Formula  Symmetry  Method  Remark  Excess enthalpy over a mechanical mixture of P-43m PbSi3C4 and P-43m GeSi3C4 [meV atom⁻¹]
Pb2GeSi9C12  P3m1  DFT-LDA  doubtful: it includes the strain energy of another functional's geometry  6.362